Simulation summary

CoIr2Ni (I-4m2) was studied in PET-OMat-S (machine-learned potential), where its compression modulus equals 239 GPa.
Within r2SCAN+SOC, AlAuPt (Cmmm) (superlattice with 1/1 periodicity) is found to have an enthalpy of formation of -0.57 eV/atom.
CoRh2W (Ama2) was studied in SevenNet-0 (machine-learned potential), where its G_VRH equals 60.50 GPa, its Young's modulus (Voigt–Reuss–Hill average) equals 168.3 GPa, its isotropic Poisson ratio (VRH) equals 0.391, its longitudinal acoustic velocity (polycrystalline average) equals 4.981 km s⁻¹, its S-wave velocity of the polycrystalline material equals 2.106 km s⁻¹ and its θD from elastic constants equals 296.6 K.
GaInS2Sc4 (P-6m2) (superlattice with 1/1 periodicity) was studied in GGA-PBEsol, where its cell volume per atom equals 19.5 Å3/atom.
Co2HfNi2Pt (Imm2) (superlattice with 3/3 periodicity) was studied in SevenNet-0 (machine-learned potential), where its enthalpy of formation equals -0.48 eV/atom.
Within RPA@r2SCAN, AlGaRe2Si2 (P4mm) (superlattice with 1/1 periodicity) is found to have an enthalpy of formation of -0.41 eV/atom.
Sc4Cu2ZnAl (R-3m) was studied in r2SCAN+SOC (remark: doubtful: it includes the strain energy of another functional's geometry), where its enthalpy of formation equals -0.36 eV/atom.
Ga2SbAs (P3m1) (1 + 1 superlattice) was studied in PBEsol+D3(BJ), where its D(E) averaged from about 0.4 eV below to about 0.4 eV above EF equals 0.059 states/eV per atom.